## Cd₂Hg₂SSe₃ (No. 6), neutral Se-site vacancy (site 3 of 3), 32-atom host supercell, chemical potentials taken from the elemental phases
OFR2 results
remark: doubtful: it includes the strain energy of another functional's geometry
formation energy: 2.0 eV

## Th₃Pt₄ (No. 148), neutral Pt-site vacancy (site 2 of 3), Th-rich environment, 28 atoms per supercell
DFT-r2SCAN results
formation energy: -0.5 eV

## In₄Al₄P₃As₅ (No. 8), neutral In-on-Al antisite defect (next to 4 As), 32-atom host supercell, chemical potentials taken from the elemental phases
PET-OMat-S (machine-learned potential) results
formation energy: 0.7 eV

## SnGe₆Se₃Te₄ (No. 8), neutral Se-site vacancy (site 1 of 3), 42-atom host supercell, chemical potentials taken from the elemental phases
r2SCAN+rVV10 results
remark: doubtful: it includes the strain energy of another functional's geometry
formation energy: 3.0 eV

## Pd₃ZnO₆ (No. 65), neutral Pd-site vacancy (6-fold site), 40-atom host supercell, chemical potentials taken from the elemental phases
SOGGA11 results
remark: doubtful: it includes the strain energy of another functional's geometry
formation energy: 4.1 eV

## Ti₂TaB₆ (No. 162), neutral interstitial H, 27-atom host supercell, chemical potentials taken from the elemental phases
DFT-r2SCAN results
formation energy: 2.1 eV

## Hf₄Nb₂Al₃C₃ (No. 15), neutral C-site vacancy (site 2 of 2), 24-atom host supercell, chemical potentials taken from the elemental phases
DFT-HSE06 results
remark: doubtful: it includes the strain energy of another functional's geometry
formation energy: 3.4 eV

## ThIrSi₃ (No. 107), neutral interstitial Ar, biaxially strained by -2% in the (001) plane (ordered-cell indices), supercell of 25 atoms, chemical potentials of the pure elements
MACE-MPA-0 (machine-learned potential) results
formation energy: 1.4 eV

## Rh₇In₃ (No. 2), neutral In-site vacancy (next to 12 Rh), In-rich environment, 30 atoms per supercell
DFT-HSE06 results
remark: doubtful: it includes the strain energy of another functional's geometry
formation energy: 4.2 eV

## Ir₄Rh₅ (No. 139), neutral interstitial O, Rh-rich environment, 27 atoms per supercell
DFT-r2SCAN results
formation energy: 2.8 eV

## bcc Sr, neutral interstitial O, 32-atom host supercell, chemical potentials taken from the elemental phases
MACE-MPA-0 (machine-learned potential) results
formation energy: -5.3 eV

## HfSSe, neutral Hf-site vacancy (next to 2 S and 4 Se) in a sheet, 36-atom host supercell, chemical potentials taken from the elemental phases
DFT-r2SCAN results
formation energy: 7.2 eV